Simulation summary

Formula  Symmetry  System  Functional  Remark  Result
amorphous InGaZnO4 of low density (4.75 g/cm³)  -  In atom (bonded to 5 O; 2.80 Å from the defect) at interstitial H (charge -1; as a hydroxyl; nearest metals Ga at 2.5 Å, Zn at 2.7 Å, In at 2.8 Å, In at 3.1 Å and In at 3.1 Å)  HSE06 on r²SCAN geometries  such values missed their lab check, which had only other elements; a learned potential made the glass; metals trap two of the electrons, and in HSE06 such forms are almost never as stable as charge +1; includes a lasting rearrangement of the glass  quadrupole coupling constant C_Q of ¹¹⁵In -393 MHz
the gas-phase dissociation AsO(OH)⁻ → As(OH) + O⁻  -  -  ωB97M-V//ωB97X-D3(BJ)  not checked against measurements  dissociation energy D_0 4.99 eV
Ru(hfac)2 adsorbed on Ru(0001)  -  hfac: hexafluoroacetylacetonate  rev-vdW-DF2  -  net charge of the adsorbed species by Bader analysis -2.05 e; work-function difference between the surface with and without the adsorbate, one adsorbate per 1.59 nm² 0.16 eV; maximum harmonic vibrational wavenumber of the adsorbate 3068 cm^-1
MoSi2  I4/mmm  C11b structure, in shear on (011) along [100], other stresses relaxed  r2SCAN  past the first instability in r2SCAN  strain normal to the shear plane at 17.5% shear strain 3.0 %; strain normal to the shear plane at 19.2% shear strain 3.6 %; strain normal to the shear plane at 21% shear strain 4.3 %
a-Si3N4 with an areal density of 4.3 per nm² for NH2 and 4.3 per nm² for NH  -  reaction [C5H9O2]* + Mo(CO)6 → [C5H9O2]Mo(CO)5* + CO at a full inhibitor layer of pivalic acid (bound by tBuCOOH + NH2* → C5H9O2* + NH3; 3.4 per nm²), 1.16 nm² cell  HSE06-D3(BJ)//r²SCAN+rVV10  not checked against measurements; its edge-sharing tetrahedra may be unusually reactive; one patch of a glass that a learned potential made; the slab has a lower form  ΔE_r for forming the adsorbed products from the non-interacting reactants 1.42 eV; net reaction energy with reactants and products at infinite separation 1.42 eV
amorphous SiO2 with 4.1 OH per nm²  -  reaction [C4H9O3P]H* + HfI4 → [C4H9O3P]HfI3* + HI at a full inhibitor layer of butylphosphonic acid (bound by BuPO3H2 + OH* → PC4H10O3* + H2O; 3.4 per nm²), 1.45 nm² cell, gas at 10 Pa  transition-state theory on rev-vdW-DF2//r²SCAN+rVV10  not checked against measurements; one patch of a glass that a learned potential made; the slab has a lower form; with estimated vibrations  k_B T² d ln k/dT for the reaction from the adsorbed state at 250 °C 0.14 eV; decadic logarithm of the rate coefficient in s⁻¹ for reaction out of the adsorbed state at 250 °C 11.7; log10 of the reactive uptake coefficient at 250 °C 0.0
surface-hydroxylated m-HfO2(-111) (2.3 OH_t and 2.3 OH_br per nm²)  -  surface O atom (bonded to Hf, and to Hf of the adsorbate; accepting an H bond from O; level with the adsorbate-free surface's top heavy atom) beside the adsorbed product of the step O-H* + Hf(MeCp)2Me(OMe) → O-Hf(MeCp)Me(OMe)* + MeCpH, coverage 0.76 per nm²  r²SCAN on r²SCAN+rVV10 geometries  the product may have lower forms  Bader atomic charge q(O) in the electronic ground state -1.24 e; final-state partial charge on O from Bader analysis, including the charge of the core hole -0.75 e
elementary step cyclo[CH(SiCl3)CHCHCHCH]* → cyclo[CH(SiCl2)CHCHCHCH]* + Cl* over Si-terminated RhSi(011) (MnP structure, lattice parameters b < a < c)  -  -  harmonic transition-state theory on r²SCAN+rVV10//rev-vdW-DF2  the same calculation in rev-vdW-DF2 missed its lab check on barriers  base-10 logarithm of the forward reaction rate constant in s⁻¹ at 200 °C -1.9; base-10 logarithm of the forward reaction rate constant in s⁻¹ at 300 °C 0.8; base-10 logarithm of the forward reaction rate constant in s⁻¹ at 400 °C 2.8; log10 of the site-normalized backward rate constant in s⁻¹ at unit coverages, 300 °C -14.3; log10 of the fraction of gas-phase collisions with the surface that lead to reaction at 300 °C -1.8
amorphous In-Ga-Zn oxide (In:Ga:Zn = 2:2:1)  -  Ga atom (bonded to 5 O; 3.36 Å from the defect) at interstitial H (charge -1; as H on metal; nearest metals Zn at 1.6 Å, In at 1.9 Å, In at 3.0 Å, Zn at 3.3 Å and Zn at 3.3 Å)  r2SCAN  such values missed their lab check; a learned potential made the glass; usually not the lowest form at this charge; includes a lasting rearrangement of the glass  ⁷¹Ga QCC (C_Q) 13.4 MHz; η (EFG) 0.68
N2H4* → NH2NH* + H* on Mo(110) already carrying 7.1 × 10¹⁴ F adatoms/cm²  -  supercell area of 1.12 nm²  rev-vdW-DF2  not checked against measurements; the layer rearranges into a higher form than its reference, and a lower one may exist  reaction energy with each species adsorbed separately -0.63 eV
Ti(CH3NCH2) adsorbed on the Al-terminated Al3Ti(110) surface  -  -  rev-vdW-DF2  -  shortest Ti-Ti bond length at the adsorbate/surface interface 2.44 angstrom; nearest surface Al distance from adsorbate Ti 2.68 angstrom; nearest surface Al distance from adsorbate C 2.18 angstrom; nearest surface Al distance from adsorbate N 1.95 angstrom; intra-adsorbate Ti–C bond length 2.25 angstrom; d_max(C-H) within the adsorbate 1.11 angstrom
GaAs(110), with one OH on each top Ga and one H on each top As  -  etch step *Ga + *AsH2 + HF(g) → *Ga-F + AsH3(g) (HF turning AsH2 into AsH3; once the site has reacted with 1 HF), 1.35 nm² cell  rev-vdW-DF2//r²SCAN+rVV10  not checked against measurements; a surface atom is also pulled from its site; the surface is metastable, as it has a lower form  reaction energy ΔE = E(separated products) − E(separated reactants) -0.28 eV; energy of reaction from the isolated reactants to the adsorbed products, without desorption 0.13 eV
gas-phase ion-pair formation e⁻ + TaO(OMe)3 → Ta(OMe)3⁺ + O⁻ + e⁻  -  -  PBE0-D3(BJ)//ωB97X-D3(BJ)  not checked against measurements  thermochemical threshold at 0 K 12.07 eV
interstitial H in amorphous In-Ga-Zn oxide (In:Ga:Zn = 1:1:4)  -  156-atom sample no. 6, Fermi level at the conduction band minimum, against ½H2  r2SCAN  a learned potential made the glass; not checked against measurements  defect formation energy at the lowest-energy site, q = +1 -1.15 eV; formation energy at the most stable site in charge state -1 (hydride only at charge -1) 0.83 eV
gas-phase dissociation Zn(NEtMe) → Zn + NEtMe  -  -  r²SCAN-D4//ωB97X-D3(BJ)  not checked against measurements  bond dissociation energy (BDE) at 0 K 0.46 eV
a-In-Zn-O (cation ratio In:Zn = 1:2)  -  O atom (bonded to 1 In and 3 Zn; 3.05 Å from the defect) at interstitial H (charge -1; as H on metal; nearest metals Zn at 1.6 Å, Zn at 1.8 Å, Zn at 2.3 Å, Zn at 3.1 Å and In at 3.3 Å)  HSE06 on r²SCAN geometries  such values missed their lab check; a learned potential made the glass; usually not the lowest form at this charge; includes a lasting rearrangement of the glass  C_Q(¹⁷O) 2.40 MHz